DFT results

Au₃In₂CuNi₆ in Pmm2; PBEsol (remark: doubtful: the cell and its end members may not have kept one structure); energy of mixing from Ni6CuIn5 and Ni6CuAu5 in the Pmm2 structure: -34.39 meV/atom